DFT results

At the PBEsol level, Ag3Al5 in P3m1 shows a bulk modulus of 96 GPa.
At the HSE06 level, the (100) surface of Sr4SbTe2Cl in I4/mmm (9.8 Å film) shows a calculated energy band gap of 1.77 eV.
According to HSE06, a Ga dopant on a B site (Ga_B) in AlB2-type scandium diboride in P6/mmm (1 in 16) has a ΔE_sub of 2.58 eV.
According to PBEsol, NbPt2(100) in Immm (5.6 Å film) has a surface energy of 2.59 J/m².
At the HSE12s level, the (100) surface of FeIr2 in C2/m (9.3 Å film) (remark: not the ground state) shows a density of states N(E) averaged over approximately E_F ± 0.2 eV of 0.469 states/eV per atom, a spin polarisation in the vicinity of the Fermi level of -4.27 % and a highest spin magnetic moment among all atomic sites of 3.740 Bohr magnetons.
According to PBEsol, Ba4SbTe2Br(100) in I4/mmm (10.3 Å film) has an ionization potential of 3.21 eV.
According to vdW-DF2, a Si dopant on a Ga site (Si_Ga) in Ti5Ga2C3 in R-3m (1 in 8) has a density of states N(E) averaged over approximately E_F ± 0.4 eV of 0.348 states/eV per atom.
According to AM05, a neutral I-site vacancy (V_I) (6-fold site) in ordered Cs0.5Li0.5I in P4/nmm (64-atom cell) has a total spin moment m_s of the cell of 1 Bohr magnetons and a highest spin magnetic moment among all atomic sites of 0.399 Bohr magnetons.
According to r2SCAN+D3(BJ)-ATM, a neutral In-site vacancy (V_In) (site 2 of 2) in Y3Sc3In2N8 in Pm (32-atom cell, from the pure elements) has a formation enthalpy of 5.79 eV.
According to r2SCAN, a Mn dopant on a Co site (Mn_Co) in Fe9Co2Pt in P4/mmm (1 in 4) has a density of states N(E) averaged over approximately E_F ± 0.4 eV of 0.485 states/eV per atom, a spin polarisation in the vicinity of the Fermi level of -33.41 %, a total spin moment m_s of the cell of 57.92 Bohr magnetons and a highest spin magnetic moment among all atomic sites of 2.897 Bohr magnetons.
At the SG4 level, a Sb dopant on a Si site (Sb_Si) (site 4 of 7) in Si7C3 in Cm (1 in 21) shows a ΔE_sub of 1.66 eV.
At the vdW-DF2 level, Ti2MoCu(110) in P4/mmm (8.9 Å film) shows a workfunction of 4.69 eV.
At the r2SCAN+SOC level, a Ga dopant on an As site (Ga_As) in SrFe2PAs in I4mm (1 in 5) shows a ΔE_sub of 1.51 eV.
According to r2SCAN, Pd2Au2Zn in Fmmm has a Debye temperature Θ_D from the average sound velocity of 225.8 K.
At the r2SCAN level, MoPd6Zn in P4/mmm shows a density of states N(E) averaged over approximately E_F ± 0.4 eV of 0.570 states/eV per atom.
According to HSE06, UIrSn(10-10) in P-62m (6.3 Å film) has a magnetization M of 0.79 Bohr magnetons per atom.